DFT results

Sr4Mg3Ag (P4/mmm), (110) surface, 11.4 Å film / HSE06 (remark: doubtful: it includes the strain energy of another functional's geometry) / specific surface energy 0.50 J m⁻²
Ni$_3$Cu$_3$S$_8$ (R$\bar{3}$m), neutral $\mathrm{Ni_{i}}$ center, 28-site supercell, all Δμ = 0 relative to the elemental phases / mBEEF (remark: doubtful: it includes the strain energy of another functional's geometry) / formation energy 0.15 eV
laitakarite (Bi$_4$Se$_3$), $\mathrm{Te_{Se}}$ center (3-fold site), 1 out of 12 / SCAN+rVV10 / calculated energy separation between the highest filled and lowest empty states 0.000 eV
CsHgBrI$_2$(100) slab (P2$_1$/m), slab thickness = 7.8 Å / HISS / electron affinity χ 2.86 eV
Cs$_2$KRhF$_6$ (Fm$\bar{3}$m), $\mathrm{Na_{K}}$ center, 1 out of 4 / r2SCAN / substitutional energy 0.34 eV
HfTiN2 (R-3m), (11-20) surface, 6.2 Å film / PBEsol / work function Φ 3.26 eV
La$_2$YScO$_6$ (Pm), $\mathrm{Ba_{La}}$ center (site 2 of 2), 1 out of 8 / vdW-DF-cx / net magnetic moment of the simulation cell (spin only) 0.991 μB / maximum spin magnetic moment on a single atom 0.125 μB
ZrTi$_2$O$_6$ (C2), neutral $\mathrm{Va_{Zr}}$ center, 36-atom supercell / HSE06 / calculated energy separation between the highest filled and lowest empty states 0.238 eV / net magnetic moment of the simulation cell (spin only) 2 μB / maximum spin magnetic moment on a single atom 0.427 μB